Calculated properties

r2SCAN meta-GGA run on GaAlNAs (R3m) finished: calculated density = 4.715 g/cc, mean distance to the closest neighbouring atom = 2.072 angstrom, lattice parameter a = 3.558 angstrom, unit cell dimension c = 35.78 angstrom, ⟨d⟩ from the As site to its 4 NNs = 2.355 angstrom
r2SCAN meta-GGA run on CsLiTe (P4/nmm) finished: calculated density = 4.169 g/cc, mean distance to the closest neighbouring atom = 3.207 angstrom, lattice parameter a = 5.061 angstrom, unit cell dimension c = 8.317 angstrom, ⟨d⟩ from the Cs site to its 9 NNs = 3.843 angstrom